r2SCAN+rVV10 gives InGaS₃ in R3m (orbitals: Ga In S) a S p contribution to the monolayer conduction band minimum of 18 %.